Hf3ZrO8 [Amm2]; DFT (PBE) (remark: doubtful); hole mass (harmonic mean over directions) 1.267 m_e
ordered CdS0.5Se0.5 [No. 156], biaxial ε∥ = +2.4%, (10-10) plane; DFT (PBE); hole mass (harmonic mean over directions) 0.270 m_e; energy relative to the unstrained cell 6.420 meV/atom; mean in-plane stress, positive in tension 1.669 GPa
ordered GaSe0.5S0.5 [No. 156], P = 4.5 GPa; r²SCAN+rVV10; hole mass (harmonic mean over directions) 0.310 m_e
AlInYN3 [No. 4], shear strain of +1.2% between the [100] and [010] directions; DFT (PBE); hole mass (harmonic mean over directions) 1.884 m_e; energy relative to the unstrained cell 0.431 meV/atom; shear stress 0.786 GPa